Within PBE, LaNiPt<sub>4</sub> [No. 65] is found to have a near-Fermi-level density of states (DOS, window half-width ≈ 0.4 eV) of 0.846 states/eV per atom and a mixing energy relative to LaNi<sub>5</sub> and LaPt<sub>5</sub> in the P6/mmm structure of -39.86 meV atom⁻¹.
Within PBEsol, neutral Ge<sub>Si</sub> in SnGe<sub>4</sub>Si [No. 156] (supercell size: 24 atoms) is found to have a near-Fermi-level density of states (DOS, window half-width ≈ 0.4 eV) of 0.085 states/eV per atom.
Ta substituting for W in WAl4 [I4/m] (1 in 5) was studied in PBE, where its near-Fermi-level density of states (DOS, window half-width ≈ 0.4 eV) equals 0.465 states/eV per atom.
MgAuGa [No. 189] was studied in PBEsol, where its near-Fermi-level density of states (DOS, window half-width ≈ 0.4 eV) equals 0.292 states/eV per atom.
Within PBEsol, MoCrAlC [P63mc] is found to have a near-Fermi-level density of states (DOS, window half-width ≈ 0.4 eV) of 0.749 states/eV per atom.
Within PBEsol, bcc Mo is found to have a near-Fermi-level density of states (DOS, window half-width ≈ 0.4 eV) of 0.647 states/eV per atom.
Neutral v<sub>Mo</sub> in Mo<sub>2</sub>CrN<sub>3</sub> [No. 187] (supercell size: 24 atoms) was studied in PBEsol, where its near-Fermi-level density of states (DOS, window half-width ≈ 0.4 eV) equals 0.583 states/eV per atom.
ZrWS4 [P-6m2] was studied in PBE+D3(BJ) (remark: doubtful), where its near-Fermi-level density of states (DOS, window half-width ≈ 0.4 eV) equals 0.183 states/eV per atom.
Within r2SCAN, HfCoNiSi2 [C2/m] is found to have a near-Fermi-level density of states (DOS, window half-width ≈ 0.4 eV) of 0.601 states/eV per atom.
TiMoTe<sub>4</sub> [No. 31] was studied in vdW-DF-cx, where its near-Fermi-level density of states (DOS, window half-width ≈ 0.4 eV) equals 0.676 states/eV per atom.
Within PBE, As<sub>Ge</sub> (site 4 of 4) in Sn<sub>3</sub>Si<sub>3</sub>C<sub>2</sub>Ge<sub>4</sub> [No. 25] (25% As doping) is found to have a near-Fermi-level density of states (DOS, window half-width ≈ 0.4 eV) of 0.296 states/eV per atom.
Neutral Ti<sub>Zr</sub> (site 2 of 3) in Zr<sub>3</sub>Ti<sub>5</sub>N<sub>4</sub> [No. 38] (supercell size: 24 atoms) was studied in PBEsol, where its near-Fermi-level density of states (DOS, window half-width ≈ 0.4 eV) equals 0.549 states/eV per atom.
Within LDA, Ni substituting for Co in Co [Fm-3m] (12.5% Ni) is found to have a near-Fermi-level density of states (DOS, window half-width ≈ 0.4 eV) of 1.205 states/eV per atom, a spin polarisation in the vicinity of the Fermi level of -61.05 %, a total magnetization of the cell of 11.91 μB and a maximum spin magnetic moment on a single atom of 1.661 μB.
P<sub>2</sub>SeS<sub>2</sub> [No. 8] was studied in r2SCAN+D4 (remark: doubtful), where its near-Fermi-level density of states (DOS, window half-width ≈ 0.4 eV) equals 0.091 states/eV per atom.
N substituting for H (next to 2 Ga, 2 H and 1 Zr) in ZrGaH3 [C2/c] (1 in 18) was studied in PBE, where its near-Fermi-level density of states (DOS, window half-width ≈ 0.4 eV) equals 0.231 states/eV per atom.
Within PBE, Be<sub>4</sub>ReGa [No. 216] is found to have a near-Fermi-level density of states (DOS, window half-width ≈ 0.4 eV) of 0.462 states/eV per atom.
Within PBEsol, Zr substituting for Gd in GdO [F-43m] (1 in 16) is found to have a near-Fermi-level density of states (DOS, window half-width ≈ 0.4 eV) of 1.357 states/eV per atom, a spin polarisation in the vicinity of the Fermi level of -64.44 %, a total magnetization of the cell of 110.5 μB and a maximum spin magnetic moment on a single atom of 6.821 μB.
S<sub>Sb</sub> (next to 3 Ga and 1 In) in CuPt-ordered InGaSb<sub>2</sub> (sublattice concentration 1/14) was studied in LDA (remark: doubtful), where its near-Fermi-level density of states (DOS, window half-width ≈ 0.4 eV) equals 0.127 states/eV per atom.
Within PBEsol, Pb<sub>Al</sub> in Li<sub>2</sub>AgAl [No. 216] (sublattice concentration 1/8) is found to have a near-Fermi-level density of states (DOS, window half-width ≈ 0.4 eV) of 0.324 states/eV per atom.
Within PBEsol, neutral H<sub>i</sub> in TiNb<sub>2</sub>MoN<sub>4</sub> [No. 10] (supercell size: 32 atoms) is found to have a near-Fermi-level density of states (DOS, window half-width ≈ 0.4 eV) of 0.330 states/eV per atom.
Neutral Pt<sub>i</sub> in CoPtSi<sub>4</sub> [No. 166] (supercell size: 24 atoms) was studied in revPBE, where its near-Fermi-level density of states (DOS, window half-width ≈ 0.4 eV) equals 0.221 states/eV per atom.
As<sub>Se</sub> (site 4 of 4) in TiPt<sub>2</sub>S<sub>2</sub>Se<sub>4</sub> [No. 156] (6.25% As doping) was studied in optB88-vdW, where its near-Fermi-level density of states (DOS, window half-width ≈ 0.4 eV) equals 0.362 states/eV per atom.
Within PBE, NbWS<sub>4</sub> [No. 51] (remark: doubtful) is found to have a near-Fermi-level density of states (DOS, window half-width ≈ 0.4 eV) of 0.431 states/eV per atom.
V substituting for Ti in TiNb2N3 [P21/m] (1 in 4) was studied in r2SCAN, where its near-Fermi-level density of states (DOS, window half-width ≈ 0.4 eV) equals 0.348 states/eV per atom.
Within LDA, CoNiSi<sub>4</sub> [No. 123] (-1% biaxial strain in the (001) plane) is found to have a near-Fermi-level density of states (DOS, window half-width ≈ 0.4 eV) of 0.180 states/eV per atom.
Sb<sub>Se</sub> (next to 3 W) in WTaSe<sub>2</sub>Te<sub>2</sub> [No. 156] (sublattice concentration 1/8) was studied in rev-vdW-DF2 (remark: doubtful), where its near-Fermi-level density of states (DOS, window half-width ≈ 0.4 eV) equals 0.507 states/eV per atom.
Within PBE, MnP-type PtSi is found to have a near-Fermi-level density of states (DOS, window half-width ≈ 0.4 eV) of 0.261 states/eV per atom.
Neutral Ta<sub>Nb</sub> (site 1 of 2) in Ti<sub>4</sub>TaNb<sub>2</sub>Al<sub>9</sub> [No. 47] (supercell size: 32 atoms) was studied in LDA, where its near-Fermi-level density of states (DOS, window half-width ≈ 0.4 eV) equals 0.616 states/eV per atom.
Within PBE, V substituting for Ta in Ta [Im-3m] (1 in 32) is found to have a near-Fermi-level density of states (DOS, window half-width ≈ 0.4 eV) of 1.307 states/eV per atom.
Ga substituting for Si in Cr3Si [Pm-3n] (1 in 8) was studied in r2SCAN+rVV10, where its near-Fermi-level density of states (DOS, window half-width ≈ 0.4 eV) equals 0.643 states/eV per atom.
P<sub>Ge</sub> in SnGe [No. 166] (7.14% P doping) was studied in PBEsol, where its near-Fermi-level density of states (DOS, window half-width ≈ 0.4 eV) equals 0.123 states/eV per atom.
Within PBE, HfZr<sub>5</sub>N<sub>6</sub> [No. 10] is found to have a near-Fermi-level density of states (DOS, window half-width ≈ 0.4 eV) of 0.315 states/eV per atom.